{"formula": "Be2GeO4", "sg": "No. 122", "xc": "PBE0", "volume per atom [Å³/atom]": 9}
{"formula": "SrLaBiTe", "sg": "No. 123", "xc": "r²SCANh", "volume per atom [Å³/atom]": 37}